Computed values

1. monoclinic Al4MgO7 (C2/c, No. 15), neutral interstitial Mg, 48-atom host supercell, chemical potentials taken from the elemental phases: PBEsol formation enthalpy 2.84 eV